According to PBEsol at r2SCAN's lattice, Si replacing Hf adjacent to Sc replacing Hf (SiHf–ScHf) in monoclinic hafnia (space group P2_1/c) (charge state -1, C1 symmetry) has a mean separation of the defect's silicon atom from 3 neighbouring oxygen atoms of 1.678 angstrom.
At the HSE06 at r2SCAN's lattice level, Si replacing Al adjacent to Hf replacing Al (SiAl–HfAl) in theta-aluminum oxide (q = -1, point group Cs) shows a mean separation of the defect's silicon atom from 3 neighbouring oxygen atoms of 1.719 angstrom.
At the PBEsol at r2SCAN's lattice level, Si replacing Zr adjacent to F replacing O (SiZr–FO) in monoclinic zirconium dioxide (space group P2_1/c) (C1-symmetric defect at the 4-fold O site, q = -1) shows a mean separation of the defect's silicon atom from 3 neighbouring oxygen atoms of 1.780 angstrom and a mean separation of the defect's fluorine atom from 2 neighbouring zirconium atoms of 2.205 angstrom.
According to HSE06 at r2SCAN's lattice, N on O's site next to Si on Ga's site in InGaZnO4 (space group P2/m) (Ga and Zn ordered in rows, charge 0, C1 symmetry) has a mean separation of the defect's silicon atom from 3 neighbouring oxygen atoms of 1.676 angstrom and a d(N–Si) at the defect of 1.704 angstrom.